compound  space group  functional  CIE L*  redness (a*)  CIELAB b*  chroma C*
La₂FeCuN  P4/mmm  r2SCAN  74  -2  0.00  2
Ni₆Sb₂P  P-62m  r2SCAN  81  -2  6  7
CsCl-type PuRu  Pm-3m  r2SCAN  79  3  0.00  3
ErGa  Cmcm  r2SCAN  73  -1  7  7
PaCu₄Al₂  I4/mmm  r2SCAN  81  -3  7  7
Sr2ScPd4Ge3  P-4m2  r2SCAN  75  5  1  5
HfSb  P213  r2SCAN  74  0.00  1  1
BaAu₅In₂  Immm  r2SCAN  86  -3  2  3